Simulation summary

With SCAN+rVV10, we obtain for CrFeNi₆ in P4/mmm, No. 123 a density of states within about 0.4 eV of the Fermi level of 0.838 states/eV per atom, a spin polarisation near the Fermi level of 13.37 % and a largest spin moment on one atom of 3.173 μB.

With HSE06, we obtain for BaPtCu in P6̄m2, No. 187 a density of states within about 0.4 eV of the Fermi level of 0.301 states/eV per atom.

With HSE12s, we obtain for Sc₂Hf₃ZrZn₆ in I4mm, No. 107 a density of states within about 0.4 eV of the Fermi level of 0.512 states/eV per atom and an energy of mixing from ScZr2Zn3 and ScHf2Zn3 in the P4/mmm structure of -0.647 meV/atom.

Calculations on Nb substituting for Fe in FeSn2 in I4/mcm (25% Nb) with PBEsol+SOC (remark: not the ground state) yield a density of states within about 0.4 eV of the Fermi level of 0.710 states/eV per atom, a net spin moment of the cell of 4.723 μB, a largest spin moment on one atom of 2.099 μB and a largest orbital moment on one atom, in size of 0.085 μB.

With vdW-DF-cx, we obtain for MgZr₃N in Cmcm, No. 63 a density of states within about 0.4 eV of the Fermi level of 0.672 states/eV per atom.

With HSE12s+SOC, we obtain for Ta2Se in P4/nmm a density of states within about 0.4 eV of the Fermi level of 0.443 states/eV per atom.

Calculations on YAg5Al7 in C2 with PBEsol yield a density of states within about 0.4 eV of the Fermi level of 0.256 states/eV per atom.

With r2SCAN+rVV10, we obtain for a neutral vacant Al site in Zr₃CoAl₃Sn₂ in P31m, No. 157 (supercell of 27 atoms) a density of states within about 0.4 eV of the Fermi level of 0.510 states/eV per atom, a spin polarisation near the Fermi level of 13.63 %, a net spin moment of the cell of 4.007 μB and a largest spin moment on one atom of 1.083 μB.

With BEEF-vdW, we obtain for a neutral vacant Pt site (4-fold site) in MgLa₂Pt₃Sn₄ in P4̄m2, No. 115 (supercell of 30 atoms) a density of states within about 0.4 eV of the Fermi level of 0.441 states/eV per atom.

With LDA, we obtain for a neutral Ti vacancy (site 1 of 2) in Ti4CuGaN2 in P-6m2 (32-atom cell) a density of states within about 0.4 eV of the Fermi level of 0.626 states/eV per atom.

With HISS, we obtain for B on the C site (site 1 of 8) in Zr₃NbSi₄C₈ in Pm, No. 6 (1 out of 16) a density of states within about 0.4 eV of the Fermi level of 0.123 states/eV per atom.

Calculations on neutral antisite Mg on the Rh sublattice (site 1 of 2) in MgRh₂Ni in I4̄m2, No. 119 (supercell of 32 atoms) with optB86b-vdW yield a density of states within about 0.4 eV of the Fermi level of 0.996 states/eV per atom.